With r²SCAN, we obtain for Mo2IrRh (P4/mmm) a lattice constant a of 2.740 Å, a lattice constant c of 3.894 Å, a density of 13.83 g/cm³, a mean distance to the nearest neighbour of 2.740 Å, a mean distance from Ir to its 12 nearest neighbours of 2.745 Å and a mean distance from Rh to its 12 nearest neighbours of 2.745 Å.

With r²SCAN, we obtain for Mg3Y (Pm-3m) a lattice constant a of 4.667 Å, a density of 2.644 g/cm³ and a mean distance to the nearest neighbour of 3.300 Å.

Calculations on ZrSeTe (C2/m) (uniaxial strain ∥ [100]: +1.6%) with r2SCAN+rVV10 yield a lattice constant a of 14.74 Å, a lattice constant b of 3.887 Å, a lattice constant c of 6.742 Å, a density of 5.710 g/cm³, a mean distance to the nearest neighbour of 2.757 Å and a shortest distance from Se to its first shell of neighbours of 2.680 Å.

With GGA-PBEsol, we obtain for SrHgIn2Ge (I4mm) (-1.6% biaxial strain in the (110) plane) a lattice constant a of 4.723 Å, a lattice constant c of 11.49 Å, a density of 7.655 g/cm³, a mean distance to the nearest neighbour of 2.862 Å, a shortest distance from In to its first shell of neighbours of 2.824 Å and a longest distance from In to its first shell of neighbours of 2.866 Å.

Calculations on TaNbAsP (Pc) (+1% biaxial strain in the (010) plane) with r²SCAN yield a lattice constant a of 4.850 Å, a lattice constant b of 4.774 Å, a lattice constant c of 6.326 Å, a density of 9.318 g/cm³, a mean distance to the nearest neighbour of 2.567 Å and a shortest distance from P to its first shell of neighbours of 2.558 Å.

With r²SCAN, we obtain for Sr5Se4Te (I4/m) a lattice constant a of 10.06 Å, a lattice constant c of 6.378 Å, a density of 4.540 g/cm³ and a mean distance to the nearest neighbour of 3.114 Å.

Calculations on InAl7N5AsP2 (Pm) (-2% uniaxial strain along [010]) with r²SCAN yield a lattice constant a of 6.047 Å, a lattice constant b of 3.382 Å, a lattice constant c of 11.23 Å, a density of 3.690 g/cm³, a mean distance to the nearest neighbour of 2.009 Å and a shortest distance from P to its first shell of neighbours of 2.226 Å.

With r²SCAN, we obtain for Mg3Cd3S5Se (P3m1) a lattice constant a of 4.127 Å, a lattice constant c of 20.04 Å, a density of 3.649 g/cm³ and a mean distance to the nearest neighbour of 2.499 Å.

With r²SCAN, we obtain for Ba3Bi2 (P-3m1) a lattice constant a of 6.001 Å, a lattice constant c of 7.536 Å, a density of 5.864 g/cm³ and a mean distance to the nearest neighbour of 3.591 Å.

Calculations on LaSbS2F2 (Pmn21) ((001) in-plane biaxial strain of +0.75%) with r²SCAN yield a lattice constant a of 3.995 Å, a lattice constant b of 7.013 Å, a lattice constant c of 8.569 Å, a density of 5.017 g/cm³, a mean distance to the nearest neighbour of 2.434 Å and a shortest distance from La to its first shell of neighbours of 2.377 Å.

As measured, Cu2ZnSnS4 (I-4) has a = 5.427, c = 10.854 Å (kesterite) and a density of 4.49 g/cm³ (tetragonal). With HSE, we obtain for Cu2ZnSnS4 (I-4) a lattice constant a of 5.454 Å, a lattice constant c of 10.88 Å, a density of 4.512 g/cm³, a mean distance to the nearest neighbour of 2.345 Å and a mean distance from Cu to its 4 nearest neighbours of 2.334 Å.

With r2SCAN+rVV10, we obtain for Ge3O4 (P21/c) (+1.5% uniaxial strain along [001]) (remark: doubtful) a lattice constant a of 7.466 Å.